Calculations on La-substituted rutile TiO2 with interstitial hydrogen (8-f.u. supercell, 2 La_Ti, 2 H_i) (lowest-energy configuration found, zero stress, space group P-1, axes of the ideal rutile cell with a ≤ b) with LDA (remark: the same calculation in r2SCAN+rVV10 missed its lab check; the rutile cell is probably only metastable; the rutile cell is partly reconstructed; functionals disagree on whether it's polar; undoped rutile TiO2 comes out much too soft) yield an ω_soft (E ∥ a) of 142 cm-1, a b-axis soft-mode frequency of 142 cm-1, a frequency of the soft mode polarized along c of 80 cm-1, a soft-mode fraction of the ionic dielectric constant along a of 0.26, a relative weight of the soft mode in the phonon part of the permittivity (E ∥ b) of 0.31 and a soft-mode dielectric strength normalised to the sum over all polar phonons (E ∥ c) of 0.20.